At the revPBE level, Zr₂TaTiSi₄ (space group Pm, monoclinic) shows a mean density of states in a window of roughly ±0.2 eV centred on EF of 0.426 states/eV per atom.